{"formula": "ethylbenzene-covered Ru(10-15)", "case": "1.69 nm² cell, PhEt: ethylbenzene", "xc": "r2SCAN+rVV10//rev-vdW-DF2", "remark": "not checked against measurements; at best metastable in rev-vdW-DF2; a forced packing, past saturation", "coverage-averaged adsorption energy at 3.0/nm², per adsorbate, negative when stable [eV]": -1.80}
{"formula": "the aqueous cleavage of the Si-N bond of Si(NH2)3-NHSi(OH)3 (a cluster model of silicon nitride) by OH⁻", "case": "3 further explicit waters, etchant at 1 mol/L, associative path", "xc": "ωB97M-V/SMD//B3LYP-D4", "remark": "this method missed its lab check", "free energy of the adduct INT4 relative to the isolated reactants at 25 °C [kJ/mol]": 3.4, "ΔG(TS5, Si-N breaking) at 25 °C relative to separated reactants [kJ/mol]": 4.8, "ΔG_PC relative to isolated reactants (T = 25 °C) [kJ/mol]": -59.5}
{"formula": "otherwise bare GaN(11-20)", "case": "reaction H2(g) + Cl* → H* + HCl(g) (exchange with a surface group; the molecule's H atom bonds to the surface group's Cl atom, and the rest of the molecule stays on the surface) at a surface Ga atom, H on an adjacent N, 1.14 nm² surface cell", "xc": "HSE06-D3(BJ)//r2SCAN+rVV10", "remark": "not checked against measurements", "reactant adsorption energy (negative if bound) [eV]": -0.21, "reaction energy ΔE, separated reactants → separated products [eV]": 1.20, "reaction energy from separated reactants to adsorbed products, before desorption [eV]": 0.47, "desorption energy of the gaseous product [eV]": 0.73}
{"formula": "gaseous AlHFCl", "case": "name: chlorofluorohydridoaluminium", "xc": "ωB97M-V//ωB97X-D3(BJ)", "Cl 3p contribution to the hole orbital after ionisation without geometry relaxation [%]": 70, "H 1s contribution to the hole orbital after ionisation without geometry relaxation [%]": 21, "RMS radius of the vertically ionized orbital [Å]": 1.8}
{"formula": "ZB GaAs", "case": "interstitial Fe atom, charge state 0, 2 unpaired spins, defect concentration 1e20 cm⁻³", "xc": "PBEsol (partly with r2SCAN force constants) + T-matrix and Boltzmann transport", "remark": "the same calculation in r2SCAN missed its lab check; leaves out scattering by the defect's spin or reorientation", "mode-averaged phonon-defect scattering rate at ν = 0.5 THz [ns⁻¹]": 0.064, "mode-averaged phonon-defect scattering rate at ν = 1 THz [ns⁻¹]": 1.6, "mode-averaged phonon-defect scattering rate at ν = 1.5 THz [ns⁻¹]": 26, "mode-averaged phonon-defect scattering rate at ν = 2 THz [ns⁻¹]": 91, "mode-averaged phonon-defect scattering rate at ν = 3 THz [ns⁻¹]": 56, "mode-averaged phonon-defect scattering rate at ν = 4 THz [ns⁻¹]": 7.3}
{"formula": "α-cristobalite SiO2(101) terminated by 4.9 non-geminal single silanol groups per nm²", "case": "reaction O-H* + MgCp2 → O-Mg(C5H5)* + CpH (first ligand exchange), 1.63 nm² supercell", "xc": "r2SCAN+rVV10", "remark": "this method missed its lab check on barriers", "surface reaction barrier from the adsorbed reactant, E_act [eV]": 0.35, "TS energy vs. separated reactants [eV]": -0.49, "ΔE‡_rev (adsorbed products) [eV]": 0.54, "overall kinetic barrier for reaction and desorption (largest cumulative climb between any state and a later one) [eV]": 0.71}
{"formula": "the reaction HCl* → Cl* + H* on Al-terminated θ-CuAl2(001)", "xc": "r2SCAN+rVV10//rev-vdW-DF2", "remark": "the same calculation in rev-vdW-DF2 missed its lab check", "activation energy from the adsorbed reactant [eV]": 0.05, "transition-state energy relative to the gas-phase reactant [eV]": -0.18}
{"formula": "antimony-doped Hf0.5Zr0.5O2 in the polar Pca2_1 phase, Sb on 18.8% of cation sites with compensating V_O on 4.69% of O sites", "case": "zero external stress, random alloy modelled by one Hf13Zr13Sb6O61 SQS", "xc": "r²SCAN", "remark": "not checked against measurements; uncertain, as one strain is very soft", "Hill-averaged bulk modulus [GPa]": 152, "shear modulus (Voigt–Reuss–Hill average) [GPa]": 79}
{"formula": "rutile SnO2", "case": "P substitutional on O, dopant-favourable growth limit, (Δμ_P, Δμ_O) = (-1.71, -2.81) eV with respect to the elements", "xc": "r2SCAN with HSE06 band edges", "remark": "not checked against measurements", "defect formation energy of the +1 charge state for E_F at the valence band edge [eV]": 2.93, "defect formation energy of the 0 charge state for E_F at the valence band edge [eV]": 5.64, "defect formation energy of the -1 charge state for E_F at the valence band edge [eV]": 8.68}
{"formula": "periclase (MgO)", "case": "defect pair of a Mg-site vacancy and a Li substitutional on Mg, global-minimum configuration found for each charge state", "xc": "HSEsol", "remark": "the pair may not be bound; the supercell may bias an open shell's anisotropy; not checked against measurements", "lowest principal value of the elastic dipole tensor for q = -2, E_F = E_VBM (positive = expansive) [eV]": 2.3, "intermediate principal value of the force dipole tensor (elastic dipole, positive for dilation of the crystal) in the -2 charge state, E_F at the valence band top [eV]": 4.9, "largest elastic dipole eigenvalue at charge -2, Fermi energy at the valence-band maximum (positive if the lattice expands) [eV]": 6.4}
{"formula": "Al", "sg": "Fm-3m", "case": "in shear on (001) along [110], other stresses relaxed", "xc": "r²SCAN", "remark": "not checked against measurements; approximate; only a few wavevectors were tested", "σ_true at first loss of stability (by phonon softening) [GPa]": 6.82, "engineering shear strain at which the crystal first becomes unstable [%]": 20.3}
{"formula": "MoO2Br2* dissociation to MoOBr2* and O* on the Mo/N termination of β-Mo2N(001)", "xc": "rev-vdW-DF2", "remark": "this method missed its lab check; it probably has a faster way to split; further bonds break past the saddle", "activation energy from the adsorbed reactant [eV]": 1.61, "transition-state energy relative to the gas-phase reactant [eV]": -3.90}
{"formula": "B31 NiSi", "case": "vanadium substitutional on Ni", "xc": "GGA-PBEsol", "remark": "not checked against measurements", "formation energy change ΔE_form for a -1.5% hydrostatic change in cell volume [meV]": 93, "formation energy change ΔE_form for a +1.5% hydrostatic change in cell volume [meV]": -91, "formation energy relative to the unstrained crystal at -2% biaxial strain in the (001) plane [meV]": -10, "formation energy relative to the unstrained crystal at +2% biaxial strain in the (001) plane [meV]": -59, "formation energy relative to the unstrained crystal at -1% strain under [100] uniaxial stress [meV]": 40, "formation energy relative to the unstrained crystal at +1% strain under [100] uniaxial stress [meV]": -43}
{"formula": "interstitial Mo in amorphous Zn2SiO4", "case": "averaged over the lowest-energy site in each cell", "xc": "PBEsol on r2SCAN geometries", "remark": "not checked against measurements; a learned potential made the glass; charge or spin leaves the guest in some cells; an electronic state is unsure", "(+/0) level relative to the valence band maximum [eV]": 2.14}
{"formula": "amorphous Si2N2O functionalized with NH2 at 1.7/nm², OH at 3.4/nm² and NH at 3.4/nm²", "case": "reaction O-H* + GeH4 → O-GeH3* + H2, surface cell area 1.18 nm²", "xc": "rev-vdW-DF2//r2SCAN+rVV10", "remark": "not checked against measurements; its edge-sharing tetrahedra may be unusually reactive; one patch of a glass that a learned potential made; the slab has a lower form", "ΔE_rxn (separated reactants → adsorbed products) [eV]": -0.20, "overall reaction energy, separated reactants to separated products [eV]": -0.13, "desorption energy of the gaseous by-product [eV]": 0.07}
{"formula": "non-crystalline InGaZnO4", "case": "Zn atom (neighbours O at 1.94, 1.95, 1.97 and 2.05 Å; nearest metal Ga at 3.07 Å; 2.74 Å from the defect) at interstitial H (charge 0; as H on metal; nearest metals Zn at 1.8 Å, Zn at 2.7 Å, Ga at 3.0 Å, Ga at 3.3 Å and Ga at 3.3 Å)", "xc": "LAK on r2SCAN geometries", "remark": "a learned potential made the glass; the isotropic part lacks core polarization; this form is never the stable one in HSE06", "⁶⁷Zn isotropic hf coupling [MHz]": -5.9, "⁶⁷Zn hyperfine coupling A_xx (smallest-magnitude principal value) [MHz]": -5.5, "⁶⁷Zn hyperfine principal value (intermediate in magnitude) [MHz]": -6.0, "⁶⁷Zn HFC tensor principal value of greatest magnitude [MHz]": -6.3}
{"formula": "aqueous In(OH)2(H2O)-OIn(OH)2(H2O) + HF reaction (In–O cleavage, In2O3 cluster model)", "case": "3 additional explicit water molecules, 1 M etchant, alternative to the lowest pathway found, incoming group binds to the metal first", "xc": "r2SCAN-D4/SMD//B3LYP-D4", "remark": "this method missed its lab check; the metal has fewer neighbors than in many solids, so may react far more easily than its film; the metal may hold too few waters; ωB97M-V's barriers on metals are below measured ones; forms with a further bridge, which can be much lower, were left out", "Gibbs energy of activation at 25 °C taken as the largest increase from the reactants or any preceding minimum [kJ/mol]": 63.3}
{"formula": "substitutional Al impurity at a lattice site 2.2 Å beneath the (0001) surface of Ti", "xc": "rev-vdW-DF2", "remark": "this method missed its lab check on pure metals; magnetic, but relaxed without spin", "E_f(Al_Ti) with respect to solid Al and Ti [eV]": -0.83, "segregation energy relative to the equivalent site 4.5 Å below the surface (negative if this site is favored) [eV]": 0.17}
{"formula": "amorphous indium gallium zinc oxide with an atomic ratio of In:Ga:Zn = 1:1:2", "case": "Ga atom (bonded to 5 O; 3.01 Å from the defect) at interstitial H (charge -1; as H on metal; nearest metals Zn at 1.8 Å, In at 1.9 Å, Zn at 2.9 Å, Ga at 3.0 Å and Zn at 3.2 Å)", "xc": "LAK on r2SCAN geometries", "remark": "such values missed their lab check; a learned potential made the glass; usually not the lowest form at this charge", "⁷¹Ga quadrupolar coupling constant C_Q [MHz]": 24.7}
{"formula": "non-crystalline Ga-Zn oxide of metal composition Ga:Zn = 1:1", "case": "H atom (neighbours Ga at 1.63 Å (which has 4 O), Zn at 1.86 Å (4 O); nearest O at 2.52 and 2.54 Å) at an O vacancy holding one H (charge 0; as H on metal; the missing O was bonded to 2 Ga and 1 Zn; nearest metals Zn at 1.8 Å, Ga at 1.9 Å, Zn at 2.5 Å, Ga at 2.8 Å and Ga at 3.3 Å)", "xc": "r²SCAN", "remark": "not checked against measurements; a learned potential made the glass; this form is never the stable one in HSE06", "Fermi contact term of the ¹H hyperfine interaction [MHz]": 7.2, "¹H A-tensor principal value (smallest by absolute value) [MHz]": 6.1, "¹H hyperfine coupling tensor principal component (intermediate in magnitude) [MHz]": 6.2, "¹H A-tensor principal value (largest by absolute value) [MHz]": 9.3}
{"formula": "gas-phase reaction Hf(CH3O)(MeCp)2(CH3) + cyclo[CH2SiH2CH2SiH2] → Hf(CH2SiH2CH2SiH2CH3)(CH3O)(MeCp)2", "case": "second reactant: a molecular model of a carbosilane ring of two Si; surface modeled: a low-k organosilicate", "xc": "ωB97X-D3(BJ)", "Hf Hirshfeld charge (product) [e]": 0.56, "Hirshfeld atomic charge of the silicon at the reaction centre in the product [e]": 0.33}
{"formula": "gaseous Ti(C5Me5)(OMe)3", "case": "name: trimethoxo(pentamethylcyclopentadienyl)titanium", "xc": "binary-encounter-Bethe (BEB) theory on Hartree-Fock orbitals with an ωB97M-V threshold", "remark": "not checked against measurements; Hartree-Fock's electronic state may differ from DFT's", "total electron ionization cross section at 50 eV [Å²]": 36.3, "total electron ionization cross section at 70 eV [Å²]": 39.2, "total electron ionization cross section at 100 eV [Å²]": 38.7, "total electron ionization cross section at 200 eV [Å²]": 31.4, "total electron ionization cross section at 500 eV [Å²]": 18.7, "total electron ionization cross section at 1000 eV [Å²]": 11.4}
{"formula": "the gas-phase dissociative ionization e⁻ + Ge(allyl)2 → Ge(allyl)⁺ + allyl + 2 e⁻", "xc": "r2SCAN-D4//ωB97X-D3(BJ)", "remark": "not checked against measurements", "thermochemical onset at 0 K [eV]": 8.55}
{"formula": "surface reaction Rh(CH2CHCH2)(CO)2(ads) + H(ads) → Rh(CO)2(ads) + CH3CHCH2(ads) on Rh(111)", "xc": "harmonic transition-state theory on rev-vdW-DF2", "remark": "this method missed its lab check on barriers; DFT didn't follow the whole path", "log10 of the forward reaction rate per site in s⁻¹ at unit coverages and 200 °C": 1.1, "log10 of the forward reaction rate per site in s⁻¹ at unit coverages and 300 °C": 3.1, "log10 of the forward reaction rate per site in s⁻¹ at unit coverages and 400 °C": 4.5, "log10 of the reverse reaction rate per site in s⁻¹ at unit coverages and 300 °C": 5.6}
{"formula": "H-passivated Si(001)-(2×1) with +1.5% biaxial in-plane strain", "case": "neutral As atom on Si's site, 2.44 nm² supercell", "xc": "RPBE//r2SCAN+rVV10", "remark": "r2SCAN+rVV10 missed its lab check", "surface-layer segregation energy, referenced to the ninth layer, negative if favourable [eV]": 0.27, "layer-9-to-layer-2 segregation energy, negative values favour segregation [eV]": -0.05, "segregation energy from the ninth to the third atomic layer (between the dimer rows), negative if favourable [eV]": 0.04, "segregation energy from the ninth to the third atomic layer (under a dimer row), negative if favourable [eV]": -0.08, "ΔE_seg (L9 → L4, trough site between dimer rows), <0 favourable [eV]": 0.08, "E_seg(9→4), site below a dimer row, negative = favourable [eV]": 0.01}
{"formula": "Ir", "sg": "Fm-3m", "case": "pure shear stress on the (110) plane in the [1-10] direction", "xc": "GGA-PBEsol", "remark": "the same calculation in r2SCAN missed its lab check; in r2SCAN an instability sets in before the peak", "τ_ideal (true shear stress, first peak) [GPa]": 33.1}
{"formula": "aqueous-phase scission of the germanium–silicon bond in GeH(SiH3)2-SiH3 (a molecular model for SiGe) by the HF2⁻ ion", "case": "microsolvated by 3 additional H2O, c(etchant) = 1 mol/L, direct path without an adduct", "xc": "LC-ωPBE-D3(BJ)/SMD//B3LYP-D4", "remark": "this method missed its lab check", "Gibbs free energy of the reactant complex relative to the separated reactants at 25 °C [kJ/mol]": 29.6, "Gibbs energy of the transition state relative to the separated reactants (Si-F forms, Ge-F forms, Ge-Si breaks and H transfer, 25 °C) [kJ/mol]": 183.0, "ΔG_PC relative to isolated reactants (T = 25 °C) [kJ/mol]": 42.3}
{"formula": "non-crystalline In-Ga oxide of metal composition In:Ga = 3:1", "case": "O atom (bonded to 4 In at 2.03 to 2.50 Å), quenched sample no. 3, free of defects", "xc": "LAK on r2SCAN geometries", "remark": "such values missed their lab check; a learned potential made the glass", "electric quadrupole coupling constant C_Q of the O-17 nucleus [MHz]": 3.14}
{"formula": "amorphous HfO2 with 6.7 OH/nm²", "case": "reaction [C5H9O2]* + Hf(NMe2)4 → NMe2* + [C5H9O2]Hf(NMe2)3* (Hf(NMe2)4 = tetrakis(dimethylamido)hafnium) at a full inhibitor layer of pivalic acid (bound by tBuCOOH + OH* → C5H9O2* + H2O; 3.3 per nm²), less one molecule per cell,, lateral cell area 1.19 nm², under 10 Pa of gas", "xc": "transition-state theory on rev-vdW-DF2//r2SCAN+rVV10", "remark": "not checked against measurements; from a constrained structure, not a true saddle; one patch of a glass that a learned potential made; with estimated vibrations", "common logarithm of the forward reaction rate coefficient (per second, from the adsorbed state) at 250 °C": -0.7}
{"formula": "an O vacancy near the interface of amorphous Al2O3 on bixbyite In2O3(001)", "case": "4.7 Å into the bixbyite In2O3 from interface 1, at a site bonded to 4 In, Fermi level at the VBM of bixbyite In2O3, against O2 molecules", "xc": "HSE", "remark": "one site in one model; not checked against measurements", "E_f (q = +2) [eV]": -1.30, "E_f (q = +1) [eV]": 1.30, "E_f (q = 0) [eV]": 4.01}
{"formula": "wurtzite-type AlN with calcium substituted on 12.5% and hafnium on 12.5% of the cation sites", "case": "no applied stress, one SQS realization with cell contents Al36Ca6Hf6N48, uniformly poled (one domain)", "xc": "DFT-LDA", "remark": "not checked against measurements", "piezoelectric tensor element e33 [C/m2]": 2.17, "piezoelectric tensor element e31 [C/m2]": -0.72, "piezoelectric tensor element e15 [C/m2]": -0.32, "e31,eff of a substrate-clamped thin film [C/m2]": -1.89}
{"formula": "gaseous MnF2", "case": "name: manganese difluoride", "xc": "B2GP-PLYP-D3(BJ)//ωB97X-D3(BJ)", "remark": "not checked against measurements", "vertical ionization potential [eV]": 11.81, "AIE [eV]": 11.32}